Simulation summary

[Si(C$_{6}$H$_{4}$O$_{2}$)$_{2}$(OH)$_{2}$]²⁻ in aqueous solution, octahedral, singlet, ligand bound by 4 phenolic O; ligand, in any protonation state: catecholate
functional: B3LYP-D4/C-PCM with no outer waters
maximum harmonic frequency ω$_{max}$: 3835 1/cm

aqueous-phase C$_{3}$H$_{8}$NO$_{2}$⁺, singlet, protonated at amine N and carboxyl O; ligand, in any protonation state: β-alaninate
functional: B3LYP-D4/C-PCM with no outer waters
maximum harmonic frequency ω$_{max}$: 3691 1/cm

[Ge(C$_{2}$H$_{5}$O$_{2}$)(OH)$_{3}$](aq), tetrahedral, singlet, ligand bound by 1 alcohol O, protonated at alcohol O; ligand, in any protonation state: ethylene glycol
functional: B3LYP-D4/C-PCM with no outer waters
maximum harmonic frequency ω$_{max}$: 3795 1/cm

[TiF(OH)(H$_{2}$O)$_{4}$]2+ cation in aqueous media, octahedral coordination, spin singlet
functional: B3LYP-D4/C-PCM with no outer waters
maximum harmonic frequency ω$_{max}$: 3818 1/cm

[Pt(C$_{6}$H$_{5}$N$_{3}$)(H$_{2}$O)$_{3}$]2+ cation in aqueous media, square planar, singlet, ligand bound by 1 ring N, protonated at ring N; ligand, in any protonation state: benzotriazole
functional: B3LYP-D4/C-PCM with no outer waters
maximum harmonic frequency ω$_{max}$: 3762 1/cm

[Ir(NH$_{2}$OH)(H$_{2}$O)$_{5}$]3+ in water, octahedral, singlet, ligand bound by 1 amine N, protonated at O on N; ligand, in any protonation state: hydroxylamine
functional: B3LYP-D4/C-PCM with no outer waters
maximum harmonic frequency ω$_{max}$: 3765 1/cm

[Zn(CH$_{2}$N$_{5}$)(OH)(H$_{2}$O)$_{2}$](aq), distorted tetrahedral, singlet, ligand bound by 1 ring N; ligand, in any protonation state: 5-aminotetrazolate
functional: B3LYP-D4/C-PCM with no outer waters
maximum harmonic frequency ω$_{max}$: 3815 1/cm

[Mn(NH$_{2}$OH)$_{2}$(H$_{2}$O)$_{4}$]2+ cation in aqueous media, octahedral, sextet, ligand bound by 1 O on N and 1 amine N, protonated at O on N and amine N; ligand, in any protonation state: hydroxylamine
functional: B3LYP-D4/C-PCM with no outer waters
maximum harmonic frequency ω$_{max}$: 3830 1/cm